Computed values

the Ge(111)/hexagonal BN(0001) interface was studied in r2SCAN+rVV10 with HSE06 band edges, where its valence offset (film less substrate) equals 1.89 eV and its conduction offset (film less substrate) equals -2.96 eV. the RuSi(100)/Ag₂BaGeS₄(001) interface was studied in r2SCAN+rVV10 with HSE06 band edges, where its valence offset (film less substrate) equals 0.384 eV and its conduction offset (film less substrate) equals -0.546 eV. Within r2SCAN+rVV10 with HSE06 band edges, the SrS₂(100)/TaON(111) interface is found to have a valence offset (film less substrate) of 1.87 eV and a conduction offset (film less substrate) of 1.17 eV. the CaF₂(110)/ZnSnF₆(011̄2) interface was studied in r2SCAN+rVV10 with HSE06 band edges, where its valence offset (film less substrate) equals 3.33 eV and its conduction offset (film less substrate) equals 6.50 eV. Within r2SCAN+rVV10 with HSE06 band edges, the CsBr(100)/MgSe(100) interface is found to have a valence offset (film less substrate) of -2.38 eV and a conduction offset (film less substrate) of 0.653 eV. the TlBiTe₂(101̄4)/Si(110) interface was studied in r2SCAN+rVV10 with HSE06 band edges, where its valence offset (film less substrate) equals -0.0549 eV and its conduction offset (film less substrate) equals -0.974 eV. Within r2SCAN+rVV10 with HSE06 band edges, the trigonal Pr₂O₃(0001)/LaNbO₄(110) interface, fit 2 (remark: 4f levels left out) is found to have a valence offset (film less substrate) of 0.216 eV and a conduction offset (film less substrate) of 0.150 eV. Within r2SCAN+rVV10 with HSE06 band edges, the Ag₂BaGeS₄(001)/BeTe(110) interface, fit 3 is found to have a valence offset (film less substrate) of -0.192 eV and a conduction offset (film less substrate) of -0.950 eV.